First-principles data

r²SCAN predicts that Fe(i) diffusion in 4H-silicon carbide (P63mc) (path: the lowest for long-range travel within one plane, charge +2) (remark: a change of spin could lower the barrier; a rival form or path lies close; not checked against measurements) has a migration volume ΔVm = ∂Em/∂P of 9.6 Å^3.
HSE06 gives Be(i) diffusion in bixbyite indium sesquioxide (path: the lowest for long-range travel, charge +2) (remark: a rival form or path lies close; not checked against measurements) a migration volume ΔVm = ∂Em/∂P of -4.9 Å^3, a biaxial strain sensitivity of the activation energy for migration, (001) plane, tension positive, signed minimum over orientations of -33 meV/%, a strain derivative of the migration barrier for biaxial strain in the (001) plane (tensile positive), maximum over orientations of 120 meV/%, a smallest signed change in migration barrier per unit tensile strain over all orientations, uniaxial stress along [110] of -43 meV/% and a highest change in migration barrier per unit tensile strain over all orientations, uniaxial stress along [110] of 124 meV/%.
GGA-PBEsol gives V(Ga)-mediated B(Ga) diffusion in wurtzite gallium(III) nitride (path: the lowest for long-range travel, charge -3) (remark: a rival form or path lies close; not checked against measurements) a migration volume ΔVm = ∂Em/∂P of 6.8 Å^3, a strain derivative of the migration barrier for biaxial strain in the (001) plane (tensile positive) of -163 meV/%, a smallest signed change in migration barrier per unit tensile strain over all orientations, uniaxial stress along [100] of -96 meV/% and a highest change in migration barrier per unit tensile strain over all orientations, uniaxial stress along [100] of -13 meV/%.
GGA-PBEsol gives H(i) diffusion in cubic zinc telluride (path: the lowest for long-range travel, charge -1) (remark: a rival form or path lies close; not checked against measurements) a migration volume ΔVm = ∂Em/∂P of -2.5 Å^3, a biaxial strain sensitivity of the activation energy for migration, (001) plane, tension positive, signed minimum over orientations of -95 meV/%, a strain derivative of the migration barrier for biaxial strain in the (001) plane (tensile positive), maximum over orientations of 58 meV/%, a smallest signed change in migration barrier per unit tensile strain over all orientations, uniaxial stress along [110] of -116 meV/% and a highest change in migration barrier per unit tensile strain over all orientations, uniaxial stress along [110] of 29 meV/%.
GGA-PBEsol gives Zn migration by the interstitial mechanism in alpha-quartz SiO2 (P3221) (path: the lowest for long-range travel along one line, charge 0) (remark: a rival form or path lies close; not checked against measurements) a migration volume ΔVm = ∂Em/∂P of 5.3 Å^3, a strain derivative of the migration barrier for biaxial strain in the (001) plane (tensile positive) of -29 meV/%, a smallest signed change in migration barrier per unit tensile strain over all orientations, uniaxial stress along [100] of -23 meV/% and a highest change in migration barrier per unit tensile strain over all orientations, uniaxial stress along [100] of 3 meV/%.
GGA-PBEsol predicts that V(Al)-mediated Ge(Al) diffusion in fcc aluminum (path: the lowest for long-range travel) (remark: this method missed its lab check) has a migration volume ΔVm = ∂Em/∂P of 3.3 Å^3, a biaxial strain sensitivity of the activation energy for migration, (111) plane, tension positive, signed minimum over orientations of -25 meV/%, a strain derivative of the migration barrier for biaxial strain in the (111) plane (tensile positive), maximum over orientations of -7 meV/%, a smallest signed change in migration barrier per unit tensile strain over all orientations, uniaxial stress along [100] of -39 meV/% and a highest change in migration barrier per unit tensile strain over all orientations, uniaxial stress along [100] of 12 meV/%.
GGA-PBEsol predicts that B migration by the interstitial mechanism in hcp Ru (P63/mmc) (path: the lowest for long-range travel along one line) (remark: this method missed its lab check) has a migration volume ΔVm = ∂Em/∂P of 1.9 Å^3, a strain derivative of the migration barrier for biaxial strain in the (001) plane (tensile positive) of -308 meV/% and a strain derivative of the migration barrier for uniaxial stress along [100] (tensile strain positive) of -113 meV/%.
GGA-PBEsol predicts that V(Al)-mediated Be(Al) diffusion in alpha-aluminium oxide (path: the lowest for long-range travel within one plane, charge -4) (remark: the pair may not be bound; a rival form or path lies close; not checked against measurements) has a migration volume ΔVm = ∂Em/∂P of 5.6 Å^3, a strain derivative of the migration barrier for biaxial strain in the (001) plane (tensile positive) of -56 meV/%, a smallest signed change in migration barrier per unit tensile strain over all orientations, uniaxial stress along [100] of -53 meV/% and a highest change in migration barrier per unit tensile strain over all orientations, uniaxial stress along [100] of 38 meV/%.
GGA-PBEsol predicts that V(Pt)-mediated Mg(Pt) diffusion in fcc platinum (path: the lowest for long-range travel) (remark: a rival form or path lies close; this method missed its lab check) has a migration volume ΔVm = ∂Em/∂P of 3.1 Å^3, a biaxial strain sensitivity of the activation energy for migration, (111) plane, tension positive, signed minimum over orientations of -74 meV/%, a strain derivative of the migration barrier for biaxial strain in the (111) plane (tensile positive), maximum over orientations of -14 meV/%, a smallest signed change in migration barrier per unit tensile strain over all orientations, uniaxial stress along [100] of -109 meV/% and a highest change in migration barrier per unit tensile strain over all orientations, uniaxial stress along [100] of 50 meV/%.
r²SCAN gives Ga(i) diffusion in ordered Hf0.5Zr0.5O2 (Pc) (an ordered alloy, path: the lowest for long-range travel along one line, charge +1) (remark: a rival form or path lies close; not checked against measurements) a migration volume ΔVm = ∂Em/∂P of 9.4 Å^3, a strain derivative of the migration barrier for biaxial strain in the (001) plane (tensile positive) of -221 meV/% and a strain derivative of the migration barrier for uniaxial stress along [100] (tensile strain positive) of -66 meV/%.
HSE06 predicts that V(Sn)-mediated Si(Sn) diffusion in rutile stannic oxide (P42/mnm) (path: the lowest for long-range travel along one line, charge -4) (remark: a rival form or path lies close; not checked against measurements) has a migration volume ΔVm = ∂Em/∂P of 4.0 Å^3, a strain derivative of the migration barrier for biaxial strain in the (001) plane (tensile positive) of -226 meV/%, a smallest signed change in migration barrier per unit tensile strain over all orientations, uniaxial stress along [100] of -52 meV/% and a highest change in migration barrier per unit tensile strain over all orientations, uniaxial stress along [100] of -43 meV/%.
HSE06 predicts that Li migration by the interstitial mechanism in diamond-cubic Ge (Fd-3m) (path: the lowest for long-range travel, charge +1) (remark: the same calculation in r2SCAN missed its lab check) has a migration volume ΔVm = ∂Em/∂P of 3.0 Å^3, a strain derivative of the migration barrier for biaxial strain in the (001) plane (tensile positive) of -17 meV/%, a smallest signed change in migration barrier per unit tensile strain over all orientations, uniaxial stress along [110] of -17 meV/% and a highest change in migration barrier per unit tensile strain over all orientations, uniaxial stress along [110] of 0 meV/%.
GGA-PBEsol gives V(As)-mediated P(As) diffusion in CuAu-I ordered In0.5Ga0.5As (an ordered alloy, path: the lowest for long-range travel within one plane, charge +1) (remark: a rival form or path lies close; not checked against measurements) a migration volume ΔVm = ∂Em/∂P of 10.6 Å^3, a strain derivative of the migration barrier for biaxial strain in the (001) plane (tensile positive) of -105 meV/%, a (∂Em/∂ε)_min over orientations, uniaxial stress along [100] in the tetragonal setting, tension positive of -69 meV/% and a (∂Em/∂ε)_max over orientations, uniaxial stress along [100] in the tetragonal setting, tension positive of -26 meV/%.
r²SCAN gives Na(i) diffusion in monoclinic hafnium dioxide (P21/c) (path: the lowest for long-range travel within one plane, charge +1) (remark: a rival form or path lies close; not checked against measurements) a migration volume ΔVm = ∂Em/∂P of 1.4 Å^3, a strain derivative of the migration barrier for biaxial strain in the (001) plane (tensile positive) of -176 meV/% and a strain derivative of the migration barrier for uniaxial stress along [100] (tensile strain positive) of 8 meV/%.
r²SCAN predicts that V(N)-mediated O(N) diffusion in WC-type tantalum mononitride (path: the lowest for long-range travel within one plane) (remark: a rival form or path lies close; a doubtful electronic state; not checked against measurements) has a migration volume ΔVm = ∂Em/∂P of 2.6 Å^3, a strain derivative of the migration barrier for biaxial strain in the (001) plane (tensile positive) of -92 meV/%, a smallest signed change in migration barrier per unit tensile strain over all orientations, uniaxial stress along [100] of -70 meV/% and a highest change in migration barrier per unit tensile strain over all orientations, uniaxial stress along [100] of 42 meV/%.
GGA-PBEsol predicts that V(Ir)-mediated Mg(Ir) diffusion in fcc iridium (Fm-3m) (path: the lowest for long-range travel) (remark: this method missed its lab check) has a migration volume ΔVm = ∂Em/∂P of 3.2 Å^3, a biaxial strain sensitivity of the activation energy for migration, (111) plane, tension positive, signed minimum over orientations of -151 meV/%, a strain derivative of the migration barrier for biaxial strain in the (111) plane (tensile positive), maximum over orientations of -77 meV/%, a smallest signed change in migration barrier per unit tensile strain over all orientations, uniaxial stress along [100] of -197 meV/% and a highest change in migration barrier per unit tensile strain over all orientations, uniaxial stress along [100] of 70 meV/%.
GGA-PBEsol predicts that Cu(i) diffusion in cubic diamond (carbon) (path: the lowest for long-range travel, charge 0) (remark: a rival form or path lies close; the same calculation in r2SCAN missed its lab check) has a migration volume ΔVm = ∂Em/∂P of -0.9 Å^3, a biaxial strain sensitivity of the activation energy for migration, (001) plane, tension positive, signed minimum over orientations of 32 meV/%, a strain derivative of the migration barrier for biaxial strain in the (001) plane (tensile positive), maximum over orientations of 52 meV/%, a smallest signed change in migration barrier per unit tensile strain over all orientations, uniaxial stress along [110] of -170 meV/% and a highest change in migration barrier per unit tensile strain over all orientations, uniaxial stress along [110] of 202 meV/%.
HSE06 predicts that V(Ga)-mediated B(Ga) diffusion in zinc-blende gallium(III) arsenide (F-43m) (path: the lowest for long-range travel, charge -3) (remark: the same calculation in r2SCAN missed its lab check) has a migration volume ΔVm = ∂Em/∂P of 13.0 Å^3, a biaxial strain sensitivity of the activation energy for migration, (001) plane, tension positive, signed minimum over orientations of -87 meV/%, a strain derivative of the migration barrier for biaxial strain in the (001) plane (tensile positive), maximum over orientations of -45 meV/%, a smallest signed change in migration barrier per unit tensile strain over all orientations, uniaxial stress along [110] of -84 meV/% and a highest change in migration barrier per unit tensile strain over all orientations, uniaxial stress along [110] of -2 meV/%.
r²SCAN gives Zn(i) diffusion in c-silicon (path: the lowest for long-range travel, charge +2) (remark: this method missed its lab check) a migration volume ΔVm = ∂Em/∂P of 3.8 Å^3, a strain derivative of the migration barrier for biaxial strain in the (001) plane (tensile positive) of -29 meV/%, a smallest signed change in migration barrier per unit tensile strain over all orientations, uniaxial stress along [110] of -20 meV/% and a highest change in migration barrier per unit tensile strain over all orientations, uniaxial stress along [110] of -7 meV/%.
HSE06 gives C migration by the interstitial mechanism in ZrSiO4 (I41/amd) (path: the lowest for long-range travel along one line, charge +4) (remark: a rival form or path lies close; not checked against measurements) a migration volume ΔVm = ∂Em/∂P of 1.0 Å^3, a strain derivative of the migration barrier for biaxial strain in the (001) plane (tensile positive) of -9 meV/%, a smallest signed change in migration barrier per unit tensile strain over all orientations, uniaxial stress along [100] of -102 meV/% and a highest change in migration barrier per unit tensile strain over all orientations, uniaxial stress along [100] of 94 meV/%.
HSE06 predicts that C migration by the vacancy mechanism in hexagonal La2O3 (P-3m1) (path: the lowest for long-range travel within one plane, on O's site, paired with a vacancy of O, charge 0) (remark: a rival form or path lies close; not checked against measurements) has a migration volume ΔVm = ∂Em/∂P of -3.2 Å^3, a strain derivative of the migration barrier for biaxial strain in the (001) plane (tensile positive) of 7 meV/%, a smallest signed change in migration barrier per unit tensile strain over all orientations, uniaxial stress along [100] of -8 meV/% and a highest change in migration barrier per unit tensile strain over all orientations, uniaxial stress along [100] of 19 meV/%.
r²SCAN predicts that V(Ti)-mediated Nb(Ti) diffusion in C54 titanium disilicide (Fddd) (path: the lowest for long-range travel) (remark: a rival form or path lies close; not checked against measurements) has a migration volume ΔVm = ∂Em/∂P of 9.5 Å^3, a strain derivative of the migration barrier for biaxial strain in the (001) plane (tensile positive) of -122 meV/% and a strain derivative of the migration barrier for uniaxial stress along [100] (tensile strain positive) of -24 meV/%.
GGA-PBEsol gives V(Mo)-mediated Ru(Mo) diffusion in molybdenum (Im-3m) (path: the lowest for long-range travel) (remark: a rival form or path lies close; this method missed its lab check) a migration volume ΔVm = ∂Em/∂P of -0.2 Å^3, a biaxial strain sensitivity of the activation energy for migration, (110) plane, tension positive, signed minimum over orientations of -55 meV/%, a strain derivative of the migration barrier for biaxial strain in the (110) plane (tensile positive), maximum over orientations of 40 meV/%, a smallest signed change in migration barrier per unit tensile strain over all orientations, uniaxial stress along [100] of -14 meV/% and a highest change in migration barrier per unit tensile strain over all orientations, uniaxial stress along [100] of 10 meV/%.
RPBE gives C migration by the interstitial mechanism in Nb (Im-3m) (path: the lowest for long-range travel) (remark: an unconfirmed saddle; the same calculation in PBEsol missed its lab check) a migration volume ΔVm = ∂Em/∂P of 1.1 Å^3, a biaxial strain sensitivity of the activation energy for migration, (110) plane, tension positive, signed minimum over orientations of -37 meV/%, a strain derivative of the migration barrier for biaxial strain in the (110) plane (tensile positive), maximum over orientations of 56 meV/%, a smallest signed change in migration barrier per unit tensile strain over all orientations, uniaxial stress along [100] of -37 meV/% and a highest change in migration barrier per unit tensile strain over all orientations, uniaxial stress along [100] of 64 meV/%.
GGA-PBEsol predicts that F migration by the interstitial mechanism in anatase TiO2 (I41/amd) (path: the lowest for long-range travel within one plane, charge +1) (remark: a rival form or path lies close; not checked against measurements) has a migration volume ΔVm = ∂Em/∂P of 0.2 Å^3, a strain derivative of the migration barrier for biaxial strain in the (001) plane (tensile positive) of -31 meV/%, a smallest signed change in migration barrier per unit tensile strain over all orientations, uniaxial stress along [100] of -17 meV/% and a highest change in migration barrier per unit tensile strain over all orientations, uniaxial stress along [100] of -9 meV/%.
GGA-PBEsol predicts that Sn migration by the interstitial mechanism in zinc-blende SiGe (F-43m) (an ordered alloy, path: the lowest for long-range travel, charge 0) (remark: a rival form or path lies close; not checked against measurements) has a migration volume ΔVm = ∂Em/∂P of -0.9 Å^3, a biaxial strain sensitivity of the activation energy for migration, (001) plane, tension positive, signed minimum over orientations of -57 meV/%, a strain derivative of the migration barrier for biaxial strain in the (001) plane (tensile positive), maximum over orientations of 40 meV/%, a smallest signed change in migration barrier per unit tensile strain over all orientations, uniaxial stress along [110] of -112 meV/% and a highest change in migration barrier per unit tensile strain over all orientations, uniaxial stress along [110] of 75 meV/%.
RPBE gives N(i) diffusion in fcc nickel (path: the lowest for long-range travel) (remark: this method missed its lab check) a migration volume ΔVm = ∂Em/∂P of 2.1 Å^3, a biaxial strain sensitivity of the activation energy for migration, (111) plane, tension positive, signed minimum over orientations of -150 meV/%, a strain derivative of the migration barrier for biaxial strain in the (111) plane (tensile positive), maximum over orientations of 5 meV/% and a strain derivative of the migration barrier for uniaxial stress along [100] (tensile strain positive) of -7 meV/%.
r²SCAN predicts that V(Rh)-mediated Ni(Rh) diffusion in fcc metallic rhodium (path: the lowest for long-range travel) (remark: the same calculation in PBEsol missed its lab check) has a migration volume ΔVm = ∂Em/∂P of 2.2 Å^3, a biaxial strain sensitivity of the activation energy for migration, (111) plane, tension positive, signed minimum over orientations of -74 meV/%, a strain derivative of the migration barrier for biaxial strain in the (111) plane (tensile positive), maximum over orientations of -52 meV/%, a smallest signed change in migration barrier per unit tensile strain over all orientations, uniaxial stress along [100] of -103 meV/% and a highest change in migration barrier per unit tensile strain over all orientations, uniaxial stress along [100] of 29 meV/%.
GGA-PBEsol predicts that V(W)-mediated Cu(W) diffusion in α-tungsten (path: the lowest for long-range travel) (remark: this method missed its lab check) has a migration volume ΔVm = ∂Em/∂P of 0.0 Å^3, a biaxial strain sensitivity of the activation energy for migration, (110) plane, tension positive, signed minimum over orientations of -57 meV/%, a strain derivative of the migration barrier for biaxial strain in the (110) plane (tensile positive), maximum over orientations of 47 meV/%, a smallest signed change in migration barrier per unit tensile strain over all orientations, uniaxial stress along [100] of -11 meV/% and a highest change in migration barrier per unit tensile strain over all orientations, uniaxial stress along [100] of 5 meV/%.
HSE06 predicts that V(Sc)-mediated B(Sc) diffusion in bixbyite scandium(III) oxide (path: the lowest for long-range travel, charge -3) (remark: a rival form or path lies close; not checked against measurements) has a migration volume ΔVm = ∂Em/∂P of -0.2 Å^3, a biaxial strain sensitivity of the activation energy for migration, (001) plane, tension positive, signed minimum over orientations of -139 meV/%, a strain derivative of the migration barrier for biaxial strain in the (001) plane (tensile positive), maximum over orientations of 204 meV/%, a smallest signed change in migration barrier per unit tensile strain over all orientations, uniaxial stress along [110] of -63 meV/% and a highest change in migration barrier per unit tensile strain over all orientations, uniaxial stress along [110] of 107 meV/%.
GGA-PBEsol gives N(i) diffusion in rhombohedral lanthanum aluminum oxide (path: the lowest for long-range travel, charge -1) (remark: rough, as the host's stress is far from linear; a rival form or path lies close; not checked against measurements) a migration volume ΔVm = ∂Em/∂P of 1.6 Å^3, a strain derivative of the migration barrier for biaxial strain in the (001) plane (tensile positive) of 11 meV/%, a smallest signed change in migration barrier per unit tensile strain over all orientations, uniaxial stress along [100] of -194 meV/% and a highest change in migration barrier per unit tensile strain over all orientations, uniaxial stress along [100] of 112 meV/%.
RPBE gives V(Au)-mediated Co(Au) diffusion in gold (Fm-3m) (path: the lowest for long-range travel) (remark: a rival form or path lies close; the same calculation in PBEsol missed its lab check) a migration volume ΔVm = ∂Em/∂P of 3.8 Å^3, a biaxial strain sensitivity of the activation energy for migration, (111) plane, tension positive, signed minimum over orientations of -23 meV/%, a strain derivative of the migration barrier for biaxial strain in the (111) plane (tensile positive), maximum over orientations of -10 meV/%, a smallest signed change in migration barrier per unit tensile strain over all orientations, uniaxial stress along [100] of -38 meV/% and a highest change in migration barrier per unit tensile strain over all orientations, uniaxial stress along [100] of 16 meV/%.